First-principles data

r2SCAN+rVV10 predicts that the interface between Sb (0001) and BeAl2O4 (101) has a spacing of 2.18 Å.
HSE06 hybrid DFT predicts that Sb in place of As at the interface of Pd(001) on GaAs(001) (1.56×10¹⁴ per cm²) (remark: an idealized interface; the same calculation in r2SCAN failed its lab check on Si and Ge) has an energy relative to the main interface site (in place of As, in the interior of GaAs) of 0.24 eV, an energy relative to the main interface site (in place of As, in the fourth atomic layer of GaAs) of 0.22 eV and an energy relative to the main interface site (in place of As, in the second atomic layer of GaAs) of 0.00 eV.
r2SCAN+rVV10 predicts that a hexagonal NbN (10-11)/Ba3P4 (010) junction has a shortest distance across of 2.54 Å and an interface dipole of 0.60 eV.
r2SCAN+rVV10 predicts that a Cr3C (010)/cubic GaN (110) junction has a shortest distance across of 1.74 Å and an interface dipole of 0.28 eV.
a dielectric-dependent hybrid + SOC predicts that the K0.5Na0.5TaO3/Sr0.5Pb0.5Zr0.5Ti0.5O3 interface (substrate: PbTiO3(001)) has a hole barrier from the first layer into the second of -1.218 eV, a theoretical first layer's gap of 3.955 eV and a theoretical second layer's gap of 3.287 eV.
r2SCAN+rVV10 with HSE06 band edges predicts that the ScPd3 (110)/Sr3As4 (010) contact (remark: this method failed a lab check: a barrier's change between two metals on one substrate) has an electron barrier of 0.46 eV and a hole barrier of 0.67 eV.
r2SCAN+rVV10 with HSE06 band edges gives the Cs2HgO2 (101)/In4Se3 (010) heterojunction a valence offset (film less substrate) of -1.85 eV and a conduction offset (film less substrate) of 0.93 eV.
r2SCAN+rVV10 predicts that In(101) on La2O3(0001) (A-type sesquioxide structure) (remark: this method failed a lab check: a work of adhesion's change between two substrates) has a work of separation of 0.59 J/m², a work of adhesion (at most twice the metal's surface energy) of 0.59 J/m² and a contact angle of 82 degrees.